First-principles data

Q: What does HSE06 on r2SCAN geometries give for an O atom (bonded to 2 In and 2 Zn; 3.57 Å from the defect) at an O vacancy holding one H (charge -1; as H on metal; the missing O was bonded to 2 In, 1 Ga and 1 Zn; nearest metals Zn at 1.8 Å, Ga at 1.9 Å, In at 2.0 Å, In at 2.6 Å and In at 3.8 Å) in amorphous InGaZnO4 of low density (5.24 g/cm³) (remark: such values missed their lab check; a learned potential made the glass; it may ionize in a larger cell; metals trap two of the electrons, and in HSE06 such forms are almost never as stable as charge +1)?
A: The ¹⁷O quadrupolar coupling constant C_Q is 1.09 MHz.